MgHgZn₂S₄ in I4̄, no. 82 was studied in HSE06, where its E_form equals -0.93 eV atom⁻¹.

Ba₂NiOsO₆ in P3̄m1, no. 164 was studied in r2SCAN, where its E_form equals -2.07 eV atom⁻¹.

Within r2SCAN+rVV10, antiperovskite Mg3AsN in Pm-3m is found to have an E_form of -0.92 eV atom⁻¹.

DyTcFe in Imma was studied in r2SCAN, where its E_form equals -0.11 eV atom⁻¹.

Ba4Nb2WO12 in R3m was studied in r2SCANh, where its E_form equals -3.11 eV atom⁻¹.

Within r2SCAN, Sc₃Co₂ZnIn₃ in P6̄, no. 174 is found to have an E_form of -0.38 eV atom⁻¹.

Mg₂ZnTe₃ in Cc, no. 9 was studied in r2SCAN+rVV10, where its E_form equals -0.85 eV atom⁻¹.

hexagonal MnPtGa in P63/mmc was studied in r2SCAN, where its E_form equals -0.66 eV atom⁻¹.

beta-Li₂BeSiO₄ was studied in r2SCAN, where its E_form equals -2.83 eV atom⁻¹.

Ca₂VO₄ in Fd3̄m, no. 227 was studied in HSE06, where its E_form equals -2.82 eV atom⁻¹.

Within r2SCAN+rVV10, BaCdSbF in P4/nmm is found to have an E_form of -2.05 eV atom⁻¹.

Within r2SCAN, Sc₂TcSi₂ in C2/m, no. 12 is found to have an E_form of -0.80 eV atom⁻¹.

PbGe(BO₃)₂ in R3̄, no. 148 was studied in r2SCAN, where its E_form equals -2.11 eV atom⁻¹.

Within HSEsol, Zn₂TeS in Cm, no. 8 is found to have an E_form of -0.73 eV atom⁻¹.

Pd₂Se₃ in Pmmn, no. 59 was studied in r2SCAN, where its E_form equals -0.34 eV atom⁻¹.

Ba₂PdSi₃ in Fmmm, no. 69 was studied in r2SCAN, where its E_form equals -0.65 eV atom⁻¹.

BaGeTeO6 in P-6c2 was studied in r2SCAN+rVV10, where its E_form equals -2.02 eV atom⁻¹.

KNa₂PS₄ in P4̄2₁c, no. 114 was studied in r2SCAN, where its E_form equals -1.11 eV atom⁻¹.

Within r2SCAN, Au2TeS in Cm is found to have an E_form of -0.10 eV atom⁻¹.

Within r2SCAN, Ba3MgNb2O9 in P-3m1 is found to have an E_form of -3.23 eV atom⁻¹.

Within vdW-DF3-opt2, Ta2NbMoTe8 in Imm2 is found to have an E_form of -0.33 eV atom⁻¹.

NaZnGe in Imm2, no. 44 was studied in r2SCAN, where its E_form equals -0.15 eV atom⁻¹.

Pr₂PdO₄ in I4/mmm, no. 139 was studied in r2SCAN, where its E_form equals -2.74 eV atom⁻¹.

Within r2SCAN, Cd₃TeS₂ in Cc, no. 9 is found to have an E_form of -0.71 eV atom⁻¹.